DFT results

Mn2SiSe4 (space group I-42m) was studied in DFT-LDA, where its formation energy equals -0.34 eV/atom.
Sc2ZnO (space group R-3m, rhombohedral) was studied in r2SCAN+rVV10, where its formation energy equals -1.74 eV/atom.